- Cu3Au(111)/yttrium fluoride (010): r²SCAN+rVV10 with HSE06 band edges φBn 4.36 eV